First-principles data

We ran LAK on r2SCAN geometries on an O atom (bonded to 3 Ga; 2.96 Å from the defect) at interstitial H (charge +1; as a hydroxyl; nearest metals Ga at 2.4 Å, In at 2.7 Å, Ga at 3.0 Å, Zn at 3.1 Å and Ga at 3.4 Å) in amorphous 1:4:1 indium-gallium-zinc oxide (remark: such values missed their lab check; a learned potential made the glass) and found that its NQCC C_Q for ¹⁷O is 3.97 MHz. When *SiH$_2$I$_2$ → *SiH$_2$I + *I on the Co/Si-terminated CoSi$_2$(110) facet is calculated with rev-vdW-DF2 (remark: not checked against measurements), the surface reaction energy ΔE, each adsorbate in its own cell is -1.14 eV. When the third intermediate in the aqueous cleavage of the B-N bond of B(NH2)2-NHB(NH2)2 (a cluster model of boron nitride) by HF2⁻ (3 further explicit waters, etchant at 1 mol/L, associative path; at this point: adduct) is calculated with ωB97M-V/SMD//B3LYP-D4, the Wiberg bond index of the B–N bond to the leaving group is 0.61, the charge of the central B in Knizia's intrinsic atomic orbital scheme is 0.83 e, the leaving N atom charge (IAO) is -0.71 e and the new-bond B–F Wiberg index is 0.67. We ran RPBE//r2SCAN+rVV10 on the reaction N-SiH2(NMe2)* + NH3 → N-SiH2(NH2)* + HNMe2 (co-reactant's ligand exchange; following N-H* + SiH2(NMe2)2 → N-SiH2(NMe2)* + HNMe2; the grafted Si is bonded to one NH of the surface) on β-Si3N4(0001) with 6.0 NH2 and 6.0 NH per nm² (1.50 nm² cell) (remark: r2SCAN+rVV10 missed its lab check on barriers) and found that its E(TS) − E(adsorbed reactants) is 1.61 eV, its E(TS) − E(separated reactants) is 1.55 eV and its reverse activation energy relative to the adsorbed products is 1.54 eV. We ran rev-vdW-DF2//r2SCAN+rVV10 on F/W(100) with 5.0 F atoms nm⁻² adsorbed on the originally clean surface (in-plane supercell area: 0.80 nm2) (remark: r2SCAN+rVV10 missed its lab check on level shifts; r2SCAN+rVV10's magnetism here may be an artefact) and found that its work function is 5.66 eV and its work function shift with respect to the unmodified surface is 1.08 eV. When the band of the Si-O stretch of O bonded to Ge and Si (mixed with the Ge-O stretch of O bonded to Ge and Si; one mode per cell) at the reacting site after the step Ge-O-H* + Hf(NMe2)4 → Ge-O-Hf(NMe2)3* + HNMe2 (earlier: GeCl4 binds at O-H and loses Cl as HCl, then H2O replaces the grafted group's Cl with OH, releasing HCl (three times)) on α-cristobalite SiO2(101) with 4.9 single silanols per nm² (1.6 nm² cell) is calculated with rev-vdW-DF2 (remark: the product may have lower forms), the bond length averaged over the stretching bonds is 1.615 Å. We ran RPBE on an isolated Ag adatom on the bare TiC(100) surface (remark: the same calculation in r2SCAN+rVV10 missed its lab check on barriers) and found that its E$_a$ for hopping along the fast-diffusion direction is 0.226 eV. When the gas-phase protolysis Ir(acac)(CO)2 + PH3 → Ir(PH2)(CO)2 + Hacac (Hacac: acetylacetone (enol), acac: acetylacetonate) is calculated with transition-state theory with Eckart tunneling on PW6B95-D3(BJ)//ωB97X-D3(BJ) (remark: the same calculation in ωB97M-V missed its lab check on rates; in ωB97M-V at 300 °C it's limited by the products' separation, so only an upper bound), the log₁₀ of the rate coefficient in cm³ molecule⁻¹ s⁻¹ at 100 °C in the high-pressure limit is -26.1, the log₁₀ of the rate coefficient in cm³ molecule⁻¹ s⁻¹ at 200 °C in the high-pressure limit is -22.0, the log₁₀ of the rate coefficient in cm³ molecule⁻¹ s⁻¹ at 300 °C in the high-pressure limit is -19.4 and the log₁₀ of the rate coefficient in cm³ molecule⁻¹ s⁻¹ at 400 °C in the high-pressure limit is -18.0. We ran r2SCAN ΔSCF on r2SCAN+rVV10 geometries on a C atom (in C9H9O3Ru; bonded to 2 H, C and Ru; C-C 1.44 Å, C-Ru 2.21 Å) of the adsorbed product of the step Ru(dmbd)(CO)3 → C9H9O3Ru* + H* (Ru(dmbd)(CO)3 dissociates at a C-H bond of one of the diene's methyls; dmbd = 2,3-dimethylbutadiene) on Pt(111) surface with a 1/4 ML (2×2) oxygen overlayer in fcc hollow sites (adsorption density 0.94 nm⁻²) (remark: its lab check passed, but had no case like this; the program warned about the relaxation's electronic state; the product may have lower forms) and found that its C 1s core-level binding energy relative to E$_F$ (calibrated against one experimental peak) is 283.18 eV. When HNMe2 adsorbed on bare Cu(110) (coverage 0.93 per nm², intact) is calculated with vdW-DF2, the minimum N-Cu distance between adsorbate N and surface Cu is 2.16 Å. We ran RPBE + harmonic transition-state theory on rescaled r2SCAN geometries and vibrations on F migration by the interstitial mechanism in WC [P-6m2] (on the way F takes a site of C and pushes that atom out, in the slowest direction, within the (001) plane) (remark: not checked against measurements; a lower path may have been missed; most of the impurity would be trapped at vacancies, so a measured diffusivity would be lower) and found that its log10 of the diffusion coefficient in m²/s at 100 °C is -49.5, its log10 of the diffusion coefficient in m²/s at 400 °C is -30.0, its log10 of the diffusion coefficient in m²/s at 800 °C is -20.9, its Arrhenius activation energy E$_a$ of diffusion at 400 °C is 3.24 eV and its common logarithm of the diffusion frequency factor D₀ in m²/s at 400 °C is -5.7. We ran r2SCAN+rVV10 on polar o-HfO$_2$ co-doped on the cation sublattice with Mg (3.12%) and Mo (3.12%) (zero external stress, one Hf$_{30}$MgMoO$_{64}$ SQS supercell, one domain, index 1 for the long axis and 3 for the polar axis, pointing along P relative to fluorite) (remark: not checked against measurements) and found that its elastic modulus C11 is 375 GPa, its elastic modulus C22 is 401 GPa, its elastic modulus C33 is 393 GPa, its elastic modulus C23 is 128 GPa, its elastic modulus C13 is 106 GPa and its elastic modulus C12 is 142 GPa. When SiI2OCH(CH2N(CH3)2)(CH3) adsorbed on Ni/Si-terminated NiSi(111) precovered with 10.4 O per nm² (periodic surface cell of 1.54 square nanometres) is calculated with RPBE//rev-vdW-DF2 (remark: the same calculation in rev-vdW-DF2 missed its lab check on clean surfaces; the surface itself rearranges; the layer rearranges into a lower form than its reference; an adsorbed state may be short-lived; may include a further rebuilding of the surface), the formation energy (against CH4(g), NH3(g), H2O(g), SiH4(g), HI(g) and H2(g)) is 4.65 eV and the adsorption energy penalty vs. the clean surface (positive = weaker binding) is 1.07 eV. When a C atom (bonded to 2 H at 1.08 to 1.10 Å and 2 Si at 1.94 to 1.98 Å; bonded to the added H; 0.7 Å into the amorphous SiO2 from the interface at the Si face (0001) of 4H-SiC) at interstitial H (charge 0; spin moment 1 μB; 1.1 Å into the amorphous SiO2 from the interface at the Si face (0001) of 4H-SiC) in a stack of nitrided SiO$_2$ on the (0001) and (000-1) faces of 4H-SiC is calculated with r2SCAN ΔSCF on HSE06 geometries (remark: atoms' shifts narrowly missed their lab check; one small model of the interface; the mean of any spin-split line), the C 1s chemical shift relative to the same atom in the absence of the defect is -0.31 eV. We ran r2SCAN+rVV10//rev-vdW-DF2 on decomposition of AlH(CH$_3$)$_2$* to Al(CH$_3$)$_2$* + H* on Al/Sc-terminated Al$_3$Sc(111) preloaded with 3.0 (Cp)/nm² (periodic surface cell of 2.03 square nanometres) (remark: this method puts whole depositions too far uphill; the surface itself rearranges; may include a further rebuilding of the surface) and found that its surface reaction energy ΔE, each adsorbate in its own cell is -0.32 eV. We ran LC-ωPBE-D3(BJ)/SMD//B3LYP-D4 on Si-N bond breaking in silicon nitride (modeled by the cluster Si(NH$_2$)$_2$(OH)-NHSiH$_3$) by an aqueous HF/HOAc etchant (associative mechanism, 3 additional explicit waters, preformed etchant complex at 1 mol/L) (remark: this method missed its lab check; in ωB97M-V/SMD it lies below a neighboring minimum, so is no barrier from that side) and found that its relative Gibbs energy of TS2 (hydrogen transfer, 25 °C, separated reactants as zero) is -61.0 kJ/mol and its free energy of the H-transfer transition state TS4 relative to the isolated reactants at 25 °C is -72.0 kJ/mol. We ran r2SCAN with semicore states on a Zn atom (bonded to 5 O at 1.96 to 2.21 Å) in a-GaZnO (Ga:Zn = 1:1) (defect-free quenched configuration #3) (remark: such values missed their lab check; a learned potential made the glass) and found that its electric quadrupole interaction constant C_Q(⁶⁷Zn) is -12.0 MHz. We ran PBEsol with spin–orbit coupling + Landauer transport on C at the grain boundary of a Σ5 (001) twist bicrystal of fcc Ir (at interstitial sites, 2.71 atoms nm⁻² of solute) (remark: the same calculation in r2SCAN missed its lab check on pure metals' clean boundaries; may not be converged) and found that its solute-induced increase in specific grain boundary resistance is -0.010 fΩ m², its RA product is 0.602 fΩ m², its mean electron reflectivity is 53.7 % and its Landauer G/A is 0.8909 ×10¹⁵ S/m². We ran ωB97X-D3(BJ) on the gas-phase protolysis Ni(CH2CHCH2)Cp + H2O2 → Ni(OOH)Cp + CH3CHCH2 and found that its length of the reacting Ni–C bond in the first reactant is 1.94 Å, its BO_Mayer(Ni–C) of the reacting bond in reactant 1 is 1.96, its Hirshfeld charge of Ni in the first reactant is 0.10 e, its d(H–O) of the reacting bond in the second reactant is 0.97 Å and its H–O Mayer bond order in the second reactant (reacting bond) is 0.98. When the band of the bend of OH bonded to Hf (one mode per cell) at the reacting site before the step O-H* + AlMe3 → O-AlMe2* + CH4 on hydroxylated monoclinic HfO2(-111), with 2.3 terminal OH and 2.3 bridging OH per nm² (1.3 nm² cell) is calculated with r2SCAN+rVV10 (remark: not checked against measurements), the I$_{IR}$ per cell (E ⊥ surface) is 26 km/mol. We ran PBE0-D3(BJ)//ωB97X-D3(BJ) on the gas-phase dissociative electron attachment e⁻ + La(iPr-fmd)3 → La(iPr-fmd)2⁻ + iPr-fmd (iPr-fmd: N,N'-diisopropylformamidinato) (remark: not checked against measurements) and found that its 0 K thermochemical threshold energy is 4.79 eV. We ran binary-encounter-Bethe (BEB) theory on G0W0 levels//ωB97X-D3(BJ) on gaseous GaBr (name: gallium monobromide) (remark: this method missed its lab check) and found that its peak total electron-impact ionisation cross-section is 8.03 Å². We ran r2SCAN+rVV10 on rev-vdW-DF2 geometries on an ordered monolayer of the carboxylic acid C11H5F17O2 (R-COOH → RCOO* + H*, R = 1H,1H,2H,2H-perfluorodecyl, H* on a surface anion) on bare rutile TiO$_2$(110) (surface density 2.09 molecules per nm², 2 in each cell) (remark: this kind of calculation missed its lab check; sensitive to the slab's thickness; such changes were mostly too negative) and found that its work function change upon coating (vacuum level shift, no band bending) is -0.63 eV. When an O atom (bonded to 2 In and 1 Ga; 3.46 Å from the defect) at an O vacancy holding one H (charge -1; as H on metal; the missing O was bonded to 1 In and 2 Ga; nearest metals In at 1.5 Å, Ga at 2.1 Å, Ga at 2.1 Å, In at 3.2 Å and Ga at 3.4 Å) in a-InGaO (In:Ga = 2:1) is calculated with LAK on r2SCAN geometries (remark: such values missed their lab check; a learned potential made the glass; the structure isn't a minimum in HSE06; it may ionize in a larger cell; metals trap two of the electrons, and in HSE06 such forms are almost never as stable as charge +1), the NQCC C_Q for ¹⁷O is 4.37 MHz. When the splitting of Al(CH$_2$CHCH$_2$)I$_2$* into AlI$_2$* and CH$_2$CHCH$_2$* on the Ni$_2$Al$_3$(10$\bar{1}$1) surface with aluminum as the outermost layer is calculated with r2SCAN+rVV10//rev-vdW-DF2 (remark: this method puts whole depositions too far uphill), the surface reaction energy ΔE, each adsorbate in its own cell is 0.02 eV. We ran optB88-vdW on rev-vdW-DF2 geometries on an ordered monolayer of the carboxylic acid C13H23F3O2 (R-COOH → RCOO* + ½ H2, R = 12,12,12-trifluorododecyl) on bare Rh(111) (3.22 molecules per nm², 1 per cell) (remark: not checked against measurements; noisy by about 0.05 eV) and found that its Φ$_{bare}$ is 5.47 eV. We ran LAK with a full core hole on r2SCAN geometries on an O atom (neighbours Ga at 1.92 Å (which has 4 O), Ga at 2.15 Å (5 O), In at 2.17 Å (5 O), In at 2.26 Å (6 O)) in amorphous In-Ga-Zn oxide (In:Ga:Zn = 2:3:1) (defect-free, quenched sample 7, 1 eV broadening, energy scale calibrated to ZnO's measured peak) (remark: such values missed their lab check; a learned potential made the glass) and found that its oxygen K-edge photoabsorption onset (defined by σ reaching 0.25 Mb) is 532.02 eV, its centroid energy of the O K-edge absorption spectrum between 528 and 548 eV is 538.59 eV, its energy position of peak 1 of 4 in the O K-edge X-ray absorption near-edge structure is 533.5 eV, its absorption peak position E$_{peak}$ at the O K edge (peak 2 of 4) is 537.8 eV, its O K-edge absorption peak energy (3rd of 4 peaks) is 541.8 eV and its energy of the 4th of 4 peaks in the oxygen K-edge X-ray absorption spectrum is 546.4 eV. We ran LAK on r2SCAN geometries on hexagonal ZnO (P63mc) in which La substitutes for 1.39% of the Zn (dopant concentration 5.9×10²⁰ cm⁻³) (neutral dopants in a periodic supercell, undoped r2SCAN lattice parameters, without SOC) (remark: not checked against measurements) and found that its n/N$_D$ is 1. When a Si dangling bond (backed by three N) with added O near the interface of Si3N4 on the polar faces of Al0.25Ga0.75N (1.0 Å into the amorphous Si3N4 from interface 2, the N face, (000-1), of Al0.25Ga0.75N against Si3N4) is calculated with r²SCAN (remark: one site in one model; shallow levels aren't counted; a lower structure may be missing; the passivant also bonds to other atoms; its rebonding leaves an atom further out short of a bond), the most stable defect charge state with the Fermi energy at the valence-band maximum of Al$_{0.25}$Ga$_{0.75}$N is 1 e and the stable charge q at the Al$_{0.25}$Ga$_{0.75}$N conduction-band edge Fermi level position is -1 e. When a Ga atom (bonded to 4 O; 2.88 Å from the defect) at interstitial H (charge -1; as H on metal; nearest metals Ga at 1.6 Å, Ga at 1.8 Å, Ga at 2.9 Å, Ga at 3.1 Å and In at 3.2 Å) in amorphous In-Ga oxide (In:Ga = 1:2) is calculated with LAK on r2SCAN geometries (remark: such values missed their lab check; a learned potential made the glass; usually not the lowest form at this charge; includes a lasting rearrangement of the glass; the sign means little, as η is near 1), the ⁷¹Ga quadrupole coupling constant (C_Q) is -7.9 MHz. We ran r²SCAN on an O atom (bonded to 2 In and 1 Ga; 3.05 Å from the defect) at interstitial H (charge -1; as H on metal; nearest metals In at 1.7 Å, In at 2.0 Å, In at 3.0 Å, In at 3.3 Å and In at 3.4 Å) in a-InGaO (In:Ga = 3:1) (remark: such values missed their lab check; a learned potential made the glass; usually not the lowest form at this charge) and found that its NQCC C_Q for ¹⁷O is 4.77 MHz and its quadrupolar asymmetry parameter η$_Q$ is 0.49. When a bilayer of GaSe-type GaInS2 (S-Ga-In-S from the bottom) on ZrS2 in AbC AccA stacking (stacking order: bottom → top, anions: uppercase, in-plane lattices: strained to match) is calculated with DFT-LDA (remark: not checked against measurements), the VBM relative to the vacuum level above is -6.656 eV and the conduction band minimum relative to the top vacuum level is -5.916 eV.